Calculated properties

r2SCAN run on RuSi [Pm-3m], Ar trapped at a vacancy of Si (remark: not checked against measurements; the small cell strains the interstitial, raising its energy) finished: log10 of the vacancy concentration per host atom required to trap 50% of the Ar at 100 °C = -83.7, log10 of the vacancy concentration per host atom required to trap 50% of the Ar at 400 °C = -45.9, log10 of the vacancy concentration per host atom required to trap 50% of the Ar at 800 °C = -28.4
RPBE on rescaled r2SCAN geometries run on titanium trialuminide (TiAl3) [I4/mmm], bound Ar–vacancy pair, with the vacancy on the Ti site, (remark: not checked against measurements; the lowest interstitial has a host atom off its site, which may take a high barrier to reach; in the undisturbed crystal it would dissolve less, bind to vacancies much more strongly and perhaps move faster) finished: log10 of the vacancy concentration per host atom required to trap 50% of the Ar at 100 °C = -45.6, log10 of the vacancy concentration per host atom required to trap 50% of the Ar at 400 °C = -25.3, log10 of the vacancy concentration per host atom required to trap 50% of the Ar at 800 °C = -15.9